We ran r2SCAN ΔSCF on HSE06 geometries on a Si atom (bonded to 3 O at 1.62 to 1.63 Å and 1 Si at 2.48 Å; 1.2 Å from the defect's centre; 4.9 Å into the amorphous SiO2 from the interface) at an O vacancy (charge 0; 3.9 Å into the amorphous SiO2 from the interface) in a stack of SiO2 on Si(001) (remark: atoms' shifts narrowly missed their lab check; one small model of the interface; the frozen core made Si's shifts 12% too large in test molecules; includes this model's interface dipole) and found that its Si 2p core-level binding-energy shift ΔE_B from the average peak position inside the pristine silicon is 3.47 eV.

We ran r²SCAN on 4H-SiC (space group P6₃mc) in which Sb replaces 2.08% of the C atoms (1.0×10²¹ cm⁻³) (dopants: neutral and periodic, site: hexagonal, neighbors: 4 Si, lattice: undoped r2SCAN, site symmetry: 3m, SOC: off) (remark: not checked against measurements; another form is close in energy, and other methods may prefer it) and found that its mean energy of the Sb p level in the valence band (above the valence band edge) is -0.29 eV, its bottom of the Sb p level in the valence band (above the valence band edge) is -0.51 eV, its top of the Sb p level in the valence band (above the valence band edge) is -0.08 eV, its filling of the Sb p level in the valence band is 100 % and its share on Sb of the Sb p level in the valence band is 29 %.

When interstitial Ru in wurtzite InN (space group P63mc) is calculated with r2SCAN with HSE06 band edges (remark: a lower state may be missing; a further charge may be stable; a charge may not be stable; this method missed its lab check), the most positive stable charge state is 4 e.

We ran harmonic transition-state theory on r2SCAN+rVV10//rev-vdW-DF2 on SiH3Cl* → SiH2Cl* + H* on the Si-terminated tetragonal WSi2(112) surface (remark: the same calculation in rev-vdW-DF2 missed its lab check on barriers; the saddle is mainly another motion than the bond's breaking) and found that its base-10 logarithm of the forward reaction rate constant in s⁻¹ at 200 °C is 8.6, its base-10 logarithm of the forward reaction rate constant in s⁻¹ at 300 °C is 9.1, its base-10 logarithm of the forward reaction rate constant in s⁻¹ at 400 °C is 9.4, its lg(k_rev/s⁻¹) at 300 °C, site-normalised, unit coverages is -1.9 and its log10 of the reactive sticking probability at 300 °C is -3.1.